According to hybrid DFT (HSE06), Si on Zr's site next to interstitial O in monoclinic ZrO2 (space group P21/c) (charge -1, spin 1/2, about C1 symmetry, nucleus: Zr with 8 O at 2.07 to 2.40 Å, 2.26 Å from the atom with the most spin) (remark: this charge is never the stable one; the isotropic part is numerically unsure by about 3 MHz; the isotropic part lacks core polarization) has a zirconium-91 principal hyperfine coupling (smallest in magnitude) of 11.1 MHz, a ⁹¹Zr principal hyperfine coupling constant of intermediate magnitude of 11.5 MHz and a zirconium-91 principal hyperfine coupling (largest in magnitude) of 12.4 MHz.
According to r2SCAN+rVV10, the reaction TiCl4 → TiCl3* + Cl* (dissociative adsorption) on W(110) with a 0.5 ML p(2×1) O overlayer in threefold hollow sites (1.13 nm² cell) (remark: this method missed its lab check on barriers; no saddle was found) has an E_act, measured from the start of the reaction coordinate of 0.00 eV.
At the r2SCAN+rVV10 level, the ligand transfer F* + TiBr4 → Br* + TiFBr3, which hands Br to a top Ga atom (originally bonded to 3 F and 2 O) on fluorinated β-phase Ga2O3(010) with 11.6 F per square nanometre (1.37 nm² cell) (remark: the surface is metastable, as it has a lower form) shows a Bader atomic charge of the reacting gallium atom in the transition-state structure of 1.92 e, a Bader atomic charge of the reacting fluorine atom in the transition-state structure of -0.77 e, a Bader atomic charge of the reacting titanium atom in the transition-state structure of 1.97 e and a Bader atomic charge of the reacting bromine atom in the transition-state structure of -0.45 e.
At the TASK level, O-site C near the a-Al2O3/a-InGaZnO4 interface (2.8 Å into the amorphous InGaZnO4 from interface 1) (remark: one site in one model; the glass itself may hold the carrier; includes a wider rearrangement of the stack; an unsure charge correction; the same calculation in HSE06 missed its lab check) shows a +6/+4 trap level above the valence band edge of amorphous InGaZnO4 of 1.83 eV.
At the r2SCAN ΔSCF on HSE06 geometries level, an N atom (bonded to 2 Si at 1.73 to 1.75 Å and 1 Ga at 1.94 Å; 0.0 Å from the defect's centre; 1.2 Å into the amorphous Si3N4 from the interface at the Ga face (0001) of GaN) at an N dangling bond (backed by two Si and one Ga) (charge -1; 1.2 Å into the amorphous Si3N4 from the interface at the Ga face (0001) of GaN) in a stack of Si3N4/GaN (polar faces) (remark: atoms' shifts narrowly missed their lab check; one small model of the interface; includes this model's interface dipole) shows a N 1s XPS chemical shift relative to the average binding energy inside defect-free GaN of -1.00 eV.
According to DFT (r2SCAN), decohesion at a (100) layer of antimony atoms substituting for silicon in silicon (space group Fd-3m) (1.69 Sb per nm² or 1 per 4 primitive cells of the plane, neutral cell, cut between atomic planes 1.36 Å apart, with Sb on the relaxed surface after cleaving) (remark: may be a surface state) has an ionization energy from the highest occupied level of the Sb-containing surface of 4.92 eV.
According to r2SCAN+rVV10//rev-vdW-DF2, H2 adsorbed on Si-terminated NiSi2(111) precovered with 7.8 Cl per nm² (1.15 nm² cell) (remark: the same calculation in rev-vdW-DF2 missed its lab check on clean surfaces) has a surface binding energy of the adsorbate, Eb (negative if bound) of -0.04 eV and a ΔE_ads relative to the clean surface (positive = weaker adsorption) of 0.00 eV.
At the PBEsol on HSE06 geometries level, a Nb_Hf-Y_Hf pair in baddeleyite-type hafnia (charge +1, spin 1/2, about C1 symmetry, nucleus: O with 3 Hf at 2.06 to 2.17 Å, 2.62 Å from the atom with the most spin) shows an a_iso(¹⁷O) of -9.18 MHz, an electron–nuclear dipolar coupling constant T for ¹⁷O (A∥ = A_iso + 2T) of -17.3 MHz, a ¹⁷O quadrupolar coupling constant CQ of -1.50 MHz and a spin-up minus spin-down electron count in the atom's Voronoi cell of 0.112 electrons.
According to r2SCAN+rVV10//rev-vdW-DF2, N elimination from adsorbed CH3C(CH2)(CH3)N to adsorbed CH3C(CH2)CH3 on Si-terminated Mo3Si(110) already carrying 14.8 N/nm² (1.35 nm² cell) (remark: not checked against measurements; the surface itself rearranges; the layer rearranges into a lower form than its reference; the layer has a lower arrangement that the search missed; may include a further rebuilding of the surface) has a ΔE of reaction with adsorbates at infinite separation of 1.65 eV.
According to hybrid DFT (HSE06), Be_C in 4H-silicon carbide (space group P63mc) (4H polytype, charge +1, spin 3/2, on the quasi-cubic site of C, about C3v symmetry, nucleus: C with 4 Si at 1.87 to 1.89 Å, 3.17 Å from the atom with the most spin, mean of 3 alike) (remark: this charge is never the stable one) has an A_iso(¹³C) of 5.05 MHz, an anisotropic ¹³C HFC A_aniso (A∥ = A_iso + 2A_aniso) of 1.93 MHz, a spin-up minus spin-down electron count in the atom's Voronoi cell of 0.053 electrons, an integrated s spin density inside the atomic PAW sphere of 0.003 electrons and a p-projected spin magnetization within the atom's PAW sphere of 0.030 electrons.
According to r2SCAN+rVV10//rev-vdW-DF2, the SiCl2-elimination step cyclo[C(CH3)(SiCl2)CHCHCHCH]* → (MeCp)* + SiCl2* on an Si-terminated HfSi(210) slab (cell axes ordered b < c < a) (remark: not checked against measurements) has a ΔE of reaction with adsorbates at infinite separation of -0.52 eV.
According to r2SCAN with a full core hole, an O atom (neighbours Ga at 1.83 Å (which has 4 O), Ga at 1.86 Å (4 O), In at 2.15 Å (6 O)) in amorphous InGaO_x (In/Ga = 1/5) (defect-free, quenched sample 6, 1 eV broadening, energy scale calibrated to ZnO's measured peak) (remark: not checked against measurements; a learned potential made the glass) has a peak absorption cross section at the oxygen K edge (1st peak out of 3) of 1.26 Mb, an O K-edge XAS intensity at the top of peak 2 of 3 (as a cross section) of 0.84 Mb and a photoabsorption cross-section σ at the 3rd of 3 O K-edge peaks of 0.64 Mb.
At the DFT (r2SCAN) level, theta-phase CuAl2, (112)[1-10] symmetric tilt GB, Ag on Al site (one solute atom per 0.83 nm²) (remark: not checked against measurements; the fracture surfaces are metastable) shows a Δ(2γ_int) per solute atom in the Rice-Wang model, solute at its most stable site on either fracture surface (negative = embrittling) of -0.18 eV, a Δ(2γ_int), solute at its most stable site on either fracture surface of -0.03 J/m^2 and an energy to transfer the solute from a substitutional site in bulk CuAl2 to its most stable site on either fracture surface of -0.74 eV.
At the DFT (r2SCAN) level, an O atom (bonded to 3 In and 1 Zn; to 1 In and 2 Zn without the defect; 2.68 Å from the defect) at an O vacancy with one H 3.7 Å away (charge -1; as H on metal; the missing O was bonded to 1 In and 2 Zn; the metals nearest to the vacant site are Zn at 1.7 Å, In at 1.8 Å, Zn at 1.8 Å, Zn at 3.0 Å and In at 3.4 Å) in amorphous InZnO_x (In/Zn = 2/1) (remark: such values missed their lab check; a learned potential made the glass; it may ionize in a larger cell; metals trap two of the electrons, and in HSE06 such forms are almost never as stable as charge +1; the sign means little, as η is near 1) shows a ¹⁷O quadrupole coupling constant (C_Q) of 1.98 MHz and an EFG asymmetry parameter η of 0.93.
At the r2SCAN+rVV10 level, the band of the Mo-Cl stretch of Cl bonded to Mo (mixed with the In-O stretch of OH bonded to Ga and In; one mode per cell) at the reacting site before the step O-H* + O-MoO2Cl* → (O)2MoO2* + HCl (earlier: MoO2Cl2 binds at O-H and loses Cl as HCl) on a-InGaZnO4 terminated by OH at an areal density of 6.9 nm⁻² (1.2 nm² cell) (remark: not checked against measurements; one small patch, and a learned potential made the glass; less sure, as it couples to atoms that were held) shows a per-cell infrared absorption intensity for light polarized normal to the surface of 10 km/mol.
At the DLPNO-CCSD(T)/CBS//B3LYP-D4 plus ωB97M-V/SMD solvation level, Si–C bond cleavage in the SiC or SiCO cluster model SiF3-CH2CH2SiH3 by F⁻ in aqueous solution (3 further explicit waters, etchant at 1 mol/L, associative path) (remark: this method missed its lab check) shows a Δ‡G at 25 °C (greatest increase from the reactants or any preceding local minimum, counting those off the path) of 131.4 kJ/mol and a log10 k (Eyring, per bond, k in s⁻¹, 25 °C, 1 M etchant) of -10.2.